Computed values

HSE06 gives the point defect C_i in α-aluminum oxide (lowest-energy configuration for each charge state) (remark: a doubtful state; the supercell may bias an open shell's anisotropy; not checked against measurements) a gradient of formation energy against tensile biaxial strain, (001) plane, charge -1, p-type limit (E_F at VBM) of -489 meV/%, a lowest slope of formation energy vs. tensile strain among defect orientations, uniaxial stress along [100], charge -1, Fermi level at the valence band maximum of -216 meV/% and a formation energy change per unit tensile strain under [100] uniaxial stress, highest value over orientations, q = -1, E_F at the valence band maximum of -116 meV/%.